Compound & Space group & Case & Functional & Result \\
\hline
orthorhombic nickel monosilicide & Pmmn & magnesium incorporated on the nickel sublattice, 1 in 16 & HISS & density of states within about 0.4 eV of the Fermi level 0.246 states/eV per atom \\
cubic Cu4HfIr & F-43m & gold incorporated on the iridium sublattice, 1 in 4 & DFT-LDA & density of states within about 0.4 eV of the Fermi level 0.512 states/eV per atom \\
tetragonal AgAu4 & I4/mmm & neutral silver interstitial, 25-atom cell & r2SCAN+SOC & density of states within about 0.4 eV of the Fermi level 0.255 states/eV per atom \\
monoclinic Al4CoNi3 & C2/m & - & DFT (PBEsol) & density of states within about 0.4 eV of the Fermi level 0.511 states/eV per atom; spin polarisation near the Fermi level -1.15 %; largest spin moment on one atom 0.339 μB \\
rhombohedral LaMg9Y2 & R-3m & barium incorporated on the lanthanum sublattice, 1 in 4 & AM05 & density of states within about 0.4 eV of the Fermi level 0.895 states/eV per atom \\
rhombohedral AsCa2Rh3 & R-3m & neutral missing calcium atom, 24-atom cell & r2SCAN meta-GGA & density of states within about 0.4 eV of the Fermi level 0.563 states/eV per atom \\
rhombohedral Bi2InTe4 & R-3m & neutral tellurium antisite on the indium site, 28-atom cell & MS-B86bl & density of states within about 0.4 eV of the Fermi level 0.355 states/eV per atom \\
monoclinic Co3MgRuZr3 & Cm & - & DFT (PBEsol) & density of states within about 0.4 eV of the Fermi level 0.632 states/eV per atom; spin polarisation near the Fermi level 14.53 %; largest spin moment on one atom 0.529 μB; energy of mixing from MgZr3Ru4 and MgZr3Co4 in the R-3m structure -7.449 meV/atom \\